- N at the Σ5 (210)[001] symmetric tilt grain boundary in fcc Ir, at interstitial sites, 1.21 atoms nm⁻² of solute: PBEsol + Landauer transport (remark: the same calculation in r2SCAN missed its lab check on pure metals' clean boundaries; may not be converged) added area-specific resistance vs. the undoped boundary 0.049 fΩ m², area-normalized resistance 0.500 fΩ m², mean electron reflectance 50.8 %, areal Landauer conductance 1.015 ×10¹⁵ S/m²
- bcc Mo Σ3 (111)[11̄0] symmetric tilt GB with B at the boundary, at interstitial sites, 5.82 atoms nm⁻² of solute: LAK + Landauer transport (remark: the same calculation in r2SCAN missed its lab check on pure metals' clean boundaries) added area-specific resistance vs. the undoped boundary -0.024 fΩ m², area-normalized resistance 0.780 fΩ m², mean electron reflectance 47.6 %, areal Landauer conductance 0.6097 ×10¹⁵ S/m²
- interstitial oxygen at an asymmetric 77° grain boundary in hexagonal close-packed ruthenium, boundary planes (9 5̄ 4̄ 3̄)/(3̄ 8 5̄ 7̄), MLFF-screened site, rank 1 out of 116 counting from the most stable, areal solute concentration 1.09 atoms/nm²: PBEsol + Landauer transport (remark: the same calculation in r2SCAN missed its lab check on pure metals' clean boundaries) added area-specific resistance vs. the undoped boundary 0.036 fΩ m², area-normalized resistance 0.742 fΩ m², mean electron reflectivity seen from the (9 5̄ 4̄ 3̄) grain 52.3 %, mean electron reflectivity seen from the (3̄ 8 5̄ 7̄) grain 55.8 %, areal Landauer conductance 0.7280 ×10¹⁵ S/m²
- Al occupying Ru sites at a symmetric tilt boundary in CsCl-type RuAl (Σ = 5, boundary plane (310), tilt axis [001]), segregant areal density 3.55 nm^-2: PBEsol + Landauer transport (remark: the same calculation in r2SCAN missed its lab check on pure metals' clean boundaries; may not be converged) added area-specific resistance vs. the undoped boundary -0.070 fΩ m², area-normalized resistance 2.17 fΩ m², mean electron reflectance 74.1 %, areal Landauer conductance 0.3406 ×10¹⁵ S/m²
- Cl at the Σ9 symmetric tilt GB in fcc Rh with boundary plane (221) and tilt axis [11̄0], sitting substitutionally on Rh positions, solute excess counted as 4.62 solute atoms per nm²: PBEsol + Landauer transport (remark: the same calculation in r2SCAN missed its lab check on pure metals' clean boundaries; the solute changed the boundary's structure; may not be converged) added area-specific resistance vs. the undoped boundary 0.12 fΩ m², area-normalized resistance 0.527 fΩ m², mean electron reflectance 54.2 %, areal Landauer conductance 1.028 ×10¹⁵ S/m²
- C substitutionals on Si sites at the (011) TB in C54 TiSi₂, areal solute density 0.88 atoms/nm², lattice parameters ordered a < b < c: PBEsol + Landauer transport (remark: the same calculation in r2SCAN missed its lab check on pure metals' clean boundaries) added area-specific resistance vs. the undoped boundary 0.036 fΩ m², area-normalized resistance 0.814 fΩ m², mean electron reflectance 33.2 %, areal Landauer conductance 0.4081 ×10¹⁵ S/m²
- Al at the Σ9 symmetric tilt GB in fcc Cu with boundary plane (221) and tilt axis [11̄0], sitting substitutionally on Cu positions, solute excess counted as 1.3 solute atoms per nm²: r²SCAN + Landauer transport (remark: this method missed its lab check on pure metals' clean boundaries; the solute hardly binds there; the solute's site lies off the boundary plane; may not be converged) added area-specific resistance vs. the undoped boundary 0.005 fΩ m², area-normalized resistance 0.255 fΩ m², mean electron reflectance 22.5 %, areal Landauer conductance 0.8833 ×10¹⁵ S/m²
- interstitial O at the Σ3 (111)[1-10] symmetric tilt grain boundary in CsCl-type NiAl, 1.76 solute atoms per nm²: LAK + Landauer transport (remark: the same calculation in r2SCAN missed its lab check on pure metals' clean boundaries; may not be converged) added area-specific resistance vs. the undoped boundary 0.12 fΩ m², area-normalized resistance 0.838 fΩ m², mean electron reflectance 47.5 %, areal Landauer conductance 0.5665 ×10¹⁵ S/m²
- interstitial carbon impurity at the [010]-axis (101) symmetric tilt boundary in θ-CuAl₂, segregant areal density 1.08 nm^-2: LAK + Landauer transport (remark: the same calculation in r2SCAN missed its lab check on pure metals' clean boundaries; a lower structure of the clean boundary exists) added area-specific resistance vs. the undoped boundary 0.060 fΩ m², area-normalized resistance 0.738 fΩ m², mean electron reflectance 41.4 %, areal Landauer conductance 0.5608 ×10¹⁵ S/m²
- Cl substituting for Co at the Σ3 (112)[1-10] symmetric tilt grain boundary in fluorite CoSi2, segregant areal density 2.89 nm^-2: r²SCAN + Landauer transport (remark: this method missed its lab check on pure metals' clean boundaries; the solute changed the boundary's structure; may not be converged) added area-specific resistance vs. the undoped boundary 0.68 fΩ m², area-normalized resistance 2.39 fΩ m², mean electron reflectance 66.0 %, areal Landauer conductance 0.2762 ×10¹⁵ S/m²
- O solute occupying an interstitial site at a Σ75 (3 4̄ 0)/(2 1̄1 10) asymmetric boundary in bcc W, θ = 52.2°, MLFF-screened site, rank 1 out of 117 counting from the most stable, areal solute concentration 0.66 atoms/nm²: PBEsol + Landauer transport (remark: the same calculation in r2SCAN missed its lab check on pure metals' clean boundaries) added area-specific resistance vs. the undoped boundary 0.004 fΩ m², area-normalized resistance 1.48 fΩ m², mean electron reflectivity seen from the (3 4̄ 0) grain 56.6 %, mean electron reflectivity seen from the (2 1̄1 10) grain 57.2 %, areal Landauer conductance 0.3846 ×10¹⁵ S/m²
- C11b MoSi₂ (112)[11̄0] symmetric tilt GB with Cl on Si sites, segregant areal density 1.22 nm^-2: r²SCAN + Landauer transport (remark: this method missed its lab check on pure metals' clean boundaries; may not be converged; sensitive to the cell, as the crystal has few channels) added area-specific resistance vs. the undoped boundary 2.4 fΩ m², area-normalized resistance 17.3 fΩ m², mean electron reflectance 69.2 %, areal Landauer conductance 0.04003 ×10¹⁵ S/m²
- S substituting for Ni at the (011) twin boundary in MnP-type NiSi, 3.01 solute atoms per nm²: PBEsol + Landauer transport (remark: the same calculation in r2SCAN missed its lab check on pure metals' clean boundaries; the solute changed the boundary's structure; may not be converged) added area-specific resistance vs. the undoped boundary 0.71 fΩ m², area-normalized resistance 2.49 fΩ m², mean electron reflectance 58.7 %, areal Landauer conductance 0.2355 ×10¹⁵ S/m²